Calculated properties

[r2SCAN+SOC] Ba3Fe2RhO9 (P-3m1, no. 164): Fe orbital magnetic moment (spin quantization axis along c) = 0.020 μ_B, Rh orbital magnetic moment (spin quantization axis along c) = 0.023 μ_B, mL(Fe) with spins along the a direction = 0.019 μ_B, mL(Rh) with spins along the a direction = 0.023 μ_B
[HSE06] Cs2KZnF6 (Fm-3m, no. 225): computed band-gap energy = 0.94 eV
[r2SCAN] Pd3PtGe4 (Pm, no. 6): EFG tensor eigenvalue Vzz for Pt = 7.13 ×10²¹ V/m², (Vxx − Vyy)/Vzz at the Pt site = 0.17
[r2SCAN] Zr2PdPtCu2In2 (P-4m2): EFG tensor eigenvalue Vzz for Pt = -0.89 ×10²¹ V/m², (Vxx − Vyy)/Vzz at the Pt site = 0.00
[HSE06+SOC] SrAgTeF (P4/nmm): intrinsic electrical conductivity in the a direction divided by the relaxation time at 900 K = 2.4e-05 ×10¹⁸ per Ω m s, intrinsic c-axis conductivity per unit relaxation time (σc/τ) at T = 900 K = 1.2e-05 ×10¹⁸ per Ω m s
[r2SCAN with HSE06 band edges] zircon-type calcium chromate(VI), substitutional Mn impurity at the Ca site: 0–0 transition energy for hole capture starting from charge state 0 = 1.98 eV
[r2SCAN] MgBeS2 (Cm, no. 8) (remark: signs depend on the cell's orientation): Pockels tensor component r31 = -0.03 pm/V
[r2SCAN] Na4IrO4 (I4/m, no. 87): Ir quadrupolar coupling constant CQ (absolute value) = 1068 MHz, highest Ir NQR frequency = 534 MHz